Calculated properties

According to r²SCAN+rVV10, the reaction TiCl2* → TiCl* + Cl* (further dissociation; following TiCl4 → TiCl3* + Cl* and then TiCl3* → TiCl2* + Cl*; the grafted Ti is bonded to four Mo of the surface) on bare Mo(110) facet (1.12 nm² surface cell) has a Bader charge of the reacting Ti atom at the transition state of 1.09 e and a Bader charge of the reacting Cl atom at the transition state of -0.70 e.

At the r²SCAN+rVV10 level, the reaction [C4H9S]* + MoCl5 → Cl* + [C4H9S]MoCl4 at a full inhibitor layer of butanethiol (bound by BuSH + OH* → C4H9S* + H2O; 3.0 per nm²), less one molecule per cell, on hydroxylated monoclinic ZrO2(-111), with 4.5 bridging OH per nm² (1.33 nm² cell) (remark: not checked against measurements) shows an overall energy change of reaction from isolated reactants to isolated products of -0.34 eV.

According to PBEsol on HSE06 geometries, a molybdenum interstitial defect in diamond cubic elemental silicon (space group Fd-3m) (charge +1, spin 1/2, about C3v symmetry, nucleus: Mo with 10 Si at 2.43 to 2.80 Å, part of the defect and with the most spin) (remark: not checked against measurements; sensitive to the k-mesh) has a ⁹⁵Mo quadrupolar coupling constant CQ of -0.45 MHz.

At the ωB97M-V/SMD//B3LYP-D4 level, HF2⁻-induced splitting of Sn(OH)3-OSn(OH)3 (SnO2 model cluster) at its Sn–O bond under aqueous conditions (1 further explicit water, etchant at 1 mol/L, a path on which the metal first binds the new group) (remark: this method missed its lab check; includes the metal's uptake of water; the metal may hold too few waters; with so few waters the separated reactants lie too high, so the etchant seems too reactive; forms with a further bridge, which can be much lower, were left out) shows a Gibbs energy change ΔG for forming the prereaction complex from the separated reactants at 25 °C of -23.2 kJ mol⁻¹, a ΔG‡(TS1) vs. separated reactants (Sn–F formation, 25 °C) of -16.8 kJ mol⁻¹, a Gibbs free energy of the first intermediate (bond intact, new non-water ligand on the metal) relative to the separated reactants at 25 °C of -58.4 kJ mol⁻¹, a free energy of the hydrogen-transfer transition state TS2 with respect to the isolated reactants at 25 °C of -50.3 kJ mol⁻¹, a relative free energy of the bond-intact second intermediate bearing a new non-aqua ligand on the metal (25 °C, sum of isolated reactants set to zero) of -76.4 kJ mol⁻¹ and a ΔG‡ of TS3 for Sn–F formation with H transfer at 25 °C, measured from the separated reactants of -62.0 kJ mol⁻¹.

At the r²SCAN+rVV10 level, the band of the O-H stretch of OH bonded to Ga (6 modes per cell) on GaAs(110) slab with a single H adsorbed on every top-layer As and a single OH on every top-layer Ga (cell area 1.4 nm²) (remark: not checked against measurements) shows an out-of-plane IR intensity per cell of 60 km/mol.

At the rev-vdW-DF2 level, SiH2CH3/CoSi2(111) (Si-terminated) shows a minimum adsorbate–surface Si–Co distance of 2.41 Å, a nearest-neighbor distance from adsorbate Si to surface Si of 2.87 Å, a C–H bond distance in the adsorbate of 1.10 Å, a C–Si bond distance in the adsorbate of 1.90 Å and a Si–H bond distance in the adsorbate of 1.51 Å.

According to LAK on r²SCAN geometries, InAs (F-43m) with Be on 1.56% of the In sites (2.8×10²⁰ cm⁻³) (periodic array of neutral dopants, at the undoped r2SCAN+rVV10 lattice, no spin-orbit coupling) (remark: not checked against measurements) has a shift of the valence band maximum on doping, referenced to the host atomic cores of 0.021 eV, a spectral weight retained by the valence band edge of 99 %, a projection of the VBM state onto Be of 0.2 %, a conduction-band shift ΔEc relative to the undoped crystal, aligned at the host cores of 0.028 eV, a CBM spectral weight of 100 % and a Be share of the CB edge of 0.5 %.

According to r²SCAN, an In atom (neighbours O at 2.08, 2.09, 2.18, 2.27, 2.27 and 2.27 Å; H at 2.35 Å; nearest metal In at 3.16 Å; 2.35 Å from the defect) at interstitial H (charge 0; as H on metal; nearest metals In at 2.3 Å, Ga at 2.3 Å, In at 2.4 Å, Ga at 2.4 Å and Ga at 2.9 Å) in amorphous In-Ga-Zn oxide (In:Ga:Zn = 2:2:1) (remark: a learned potential made the glass; this form is never the stable one in HSE06) has an integrated s spin density within the atom's PAW sphere of -0.005 electrons, a np↑ − np↓ within the atomic PAW sphere of -0.004 electrons and an atomic d spin population ρd within the PAW radius of 0.003 electrons.

At the r²SCAN+rVV10 level, a near-interface Ge dangling-bond defect backed by one Ge and two O in GeO2 on Ge(001) (model 2) (1.1 Å into the amorphous GeO2 from interface 1, total charge 0, reaction: Ge• + HF → Ge-F + H) (remark: one path at one site in one model; an end point may not be fully relaxed; not checked against measurements) shows an energy of the final state with respect to the neutral dangling bond plus free HF of 0.62 eV and a reaction energy from isolated reactants to isolated products of 0.79 eV.

According to r²SCAN+rVV10, a cluster of 3 Cu atoms on Ru(0001) precovered with 0.25 ML of O at hcp sites in a (2×2) pattern (most stable structure located, not reacted with the substrate) (remark: this method missed its lab check; the slab's magnetism may be an artefact) has an Eb/n relative to isolated adatoms (positive = attractive) of 0.38 eV, a dissociation energy for loss of one atom as an isolated adatom of 0.76 eV, an energy per metal atom referenced to the bulk phase of the metal of 0.60 eV and a per-atom atomisation energy of the adsorbed cluster into gas-phase atoms, leaving the clean slab of 3.54 eV.

According to r²SCAN-D4//ωB97X-D3(BJ), gaseous MoO(OEt)⁺ (triplet, cation of: ethoxooxomolybdenum) (remark: the singlet is spin-contaminated, so the true gap is probably about twice this) has an electronic energy of the singlet state with respect to the triplet state of 0.16 eV.

At the HSE06 on r²SCAN+rVV10 geometries level, polar orthorhombic (Pca21) ZrO2 with Ca on 3.12% of the cation sites and compensating vacancies on 1.56% of the O sites (clamped to the polar phase's (001) plane at 0% biaxial strain, in its own lowest orientation, one quasi-random Zr31CaO63 cell) (remark: not checked against measurements) shows a total energy relative to the ferroelectric orthorhombic (Pca2_1) film of 0.0 meV per formula unit.